* non-crystalline InGaZnO4, Zn atom (neighbours O at 2.00, 2.09, 2.09 and 2.17 Å; H at 1.71 Å; nearest metal In at 3.01 Å; 1.71 Å from the defect) at an O vacancy holding two H (charge 0; as two H on metals; the missing O was bonded to 2 Ga and 1 Zn; nearest metals Ga at 1.9 Å, Zn at 2.1 Å, Ga at 2.5 Å, Ga at 3.1 Å and Zn at 3.4 Å): DFT (r2SCAN) (remark: not checked against measurements; a learned potential made the glass; with the core hole its sign may differ) initial-state contribution to the Zn 1s binding energy shift from the average over Zn atoms in the defect-free film 0.11 eV, initial-state chemical shift of the Zn 1s XPS binding energy from the same atom's defect-free value 0.53 eV